Simulation summary

Compound  System  Method  Remark  Result
amorphous SiO2 with 4.1 OH per nm²  reaction C8H11O2Si* + H2O → C8H12O3Si + H* at a full inhibitor layer of trimethoxy(phenyl)silane (bound by SiPh(OMe)3 + H* → SiC8H11O2* + CH4O; 2.1 per nm²), 1.45 nm² cell, gas at 10 Pa  transition-state theory on optB88-vdW//r²SCAN+rVV10  r2SCAN+rVV10 missed its lab check on layers' densities and losses; a higher saddle may lie on the way; one patch of a glass that a learned potential made; the slab has a lower form  log10 of the net rate per site in s⁻¹, ignoring competing reactions (150 °C) -11.0; log10 of the net rate per site in s⁻¹, ignoring competing reactions (250 °C) -8.9; log10 of the net rate per site in s⁻¹, ignoring competing reactions (350 °C) -7.4; log10 of the net rate per site in s⁻¹, ignoring competing reactions (450 °C) -6.4
clean Cu(111) surface  reaction C4H7O2* + H2O → nPrCOOH + OH* at a full inhibitor layer of butanoic acid (bound by nPrCOOH → C4H7O2* + ½ H2; 6.1 per nm²), 1.48 nm² supercell, gas pressure 10 Pa  transition-state theory on r²SCAN+rVV10  this method missed its lab check on layers' densities and losses; a higher saddle may lie on the way; a lower path may exist; includes a rearrangement of the surface; may be too slow, as its settled product isn't used  log10 of the net rate per site in s⁻¹, ignoring competing reactions (150 °C) -4.3; log10 of the net rate per site in s⁻¹, ignoring competing reactions (250 °C) -3.0; log10 of the net rate per site in s⁻¹, ignoring competing reactions (350 °C) -2.4; log10 of the net rate per site in s⁻¹, ignoring competing reactions (450 °C) -1.9
amorphous HfO<sub>2</sub> surface with an OH density of 6.7 nm⁻²  reaction O-[C3H9Si]* + ZrCl4 → O-ZrCl3* + [C3H9Si]Cl at a full inhibitor layer of (dimethylamino)trimethylsilane (bound by SiMe3(NMe2) + H* → SiC3H9* + C2H7N; 2.5 per nm²), 1.19 nm² surface unit cell  r²SCAN+rVV10  one patch of a glass that a learned potential made  reacting Si-Cl distance at the transition state 2.55 Å; reacting Zr-O distance at the transition state 2.04 Å; reacting Si-O distance at the transition state 2.31 Å; reacting Zr-Cl distance at the transition state 2.49 Å
Ru(0001), with a full layer of H in fcc hollows  reaction Ru(tmm)(CO)3 → C7H5O3Ru* + H* (by C-H scission; Ru(tmm)(CO)3 = tricarbonyl(trimethylenemethane)ruthenium), 1.01 nm² cell, gas at 10 Pa  transition-state theory on optB88-vdW//r²SCAN+rVV10  r2SCAN+rVV10 missed its lab check on sticking probabilities; another reaction may be faster; with estimated vibrations  Arrhenius activation energy of the reaction from the adsorbed state (250 °C) 2.02 eV; log10 of the rate constant of the reaction from the adsorbed state in s⁻¹ (250 °C) -7.5; log10 of the reverse rate constant in s⁻¹ (250 °C) 10.5; log10 of the reaction probability per collision (250 °C) -19.8
clean W(110) surface  reaction [C6H5N]H* + Mo(NMe2)4 → [C6H5N]Mo(NMe2)3* + HNMe2 (Mo(NMe2)4 = tetrakis(dimethylamido)molybdenum) at a full inhibitor layer of aniline (bound by aniline → C6H6N* + ½ H2; 2.7 per nm²), less one molecule per cell,, 1.48 nm² surface unit cell  rev-vdW-DF2//r²SCAN+rVV10  not checked against measurements  transition-state energy (relative to the separated reactants) 0.27 eV; reaction energy (from the separated reactants to the adsorbed products) -0.52 eV; reaction energy (from the separated reactants to the separated products) -0.70 eV
bare TiN(100)  reaction [C5H7O2]* + Ru(cymene)(chd) → [C5H7O2]Ru(cymene)* + chd (Ru(cymene)(chd) = (1,3-cyclohexadiene)(p-cymene)ruthenium) at a full inhibitor layer of acetylacetone (enol) (bound by Hacac → C5H7O2* + ½ H2; 3.4 per nm²), less one molecule per cell,, 1.78 nm² cell, gas at 10 Pa  transition-state theory on r²SCAN+rVV10  not checked against measurements; a higher saddle may lie on the way; from a constrained structure, not a true saddle; its electronic state is in doubt; with estimated vibrations  Arrhenius activation energy of the reaction from the adsorbed state (250 °C) 2.78 eV; log10 of the prefactor of the reaction from the adsorbed state in s⁻¹ (250 °C) 12.6; log10 of the rate constant of the reaction from the adsorbed state in s⁻¹ (250 °C) -14.2